GGA-PBE gives VWC (Pmn21) (+1.6% axial strain along [100] at fixed cross-section) an average nearest-neighbour interatomic distance of 2.062 Å, a distance from vanadium to the closest atom in its first coordination shell of 2.031 Å and a longest center-to-vertex distance in the V coordination polyhedron of 2.060 Å. GGA-PBEsol gives NiZnGe2 (P-3m1) (constrained to the NiZnSn2 lattice) an average nearest-neighbour interatomic distance of 2.516 Å and an average distance from the Ge site to its 6 nearest neighbors of 2.731 Å. GGA-PBE predicts that Mg7MnAs4 (P-42m) (constrained to the Li7MnAs4 lattice) has an average nearest-neighbour interatomic distance of 2.494 Å and a mean first-shell distance at the Mg site of 2.716 Å. GGA-PBEsol gives Pt4GeSi3 (Pm) (-1.5% uniaxial strain along [010], other dimensions held) an average nearest-neighbour interatomic distance of 2.429 Å, a distance from germanium to the closest atom in its first coordination shell of 2.497 Å and a longest center-to-vertex distance in the Ge coordination polyhedron of 2.880 Å. GGA-PBE predicts that Sr2ZrRuO6 (I4/m) (-2.4% equibiaxial strain in (100), other strain components zero) has an average nearest-neighbour interatomic distance of 2.094 Å, a distance from zirconium to the closest atom in its first coordination shell of 2.032 Å and a longest center-to-vertex distance in the Zr coordination polyhedron of 2.066 Å. r2SCAN+D3(BJ) gives ordered TiSnS2.5Se1.5 (Pm) (-2.4% axial strain along [100] at fixed cross-section) an average nearest-neighbour interatomic distance of 2.492 Å, a distance from tin to the closest atom in its first coordination shell of 2.534 Å and a longest center-to-vertex distance in the Sn coordination polyhedron of 2.648 Å. PBE+D3(BJ) predicts that bismuth sulfide (Bi2S3) (R-3m) (constrained to the Bi2Se3 lattice) has an average nearest-neighbour interatomic distance of 2.814 Å and a mean first-shell distance at the S site of 2.889 Å. GGA-PBE gives AlRu (Pm-3m) (on the lattice of ZrRu) an average nearest-neighbour interatomic distance of 2.832 Å and an average distance from the Al site to its 8 nearest neighbors of 2.832 Å. GGA-PBEsol gives MnPtPdNi (Pmmm) (strained +5.4% in shear between [001] and [100]) an average nearest-neighbour interatomic distance of 2.572 Å, a distance from palladium to the closest atom in its first coordination shell of 2.572 Å and a longest center-to-vertex distance in the Pd coordination polyhedron of 2.715 Å. GGA-PBEsol predicts that a freestanding sheet of ordered TlAl0.5Ga0.5SeTe has an average nearest-neighbour interatomic distance of 2.551 Å, a separation of the outermost nuclei along the surface normal of 5.283 Å, an a-axis lattice constant of 4.021 Å, a lattice parameter b of 7.043 Å and an average distance from the Tl site to its 4 nearest neighbors of 2.810 Å. GGA-PBEsol predicts that Cd3Y2In3 (P-6m2) (constrained to the Mg3Y2In3 lattice) has an average nearest-neighbour interatomic distance of 3.005 Å and a mean first-shell distance at the Cd site of 3.264 Å. GGA-PBE predicts that Hg3Cd (P63/mmc) (on the lattice of Ag3Cd) has an average nearest-neighbour interatomic distance of 2.947 Å and an average distance from the Hg site to its 12 nearest neighbors of 2.968 Å.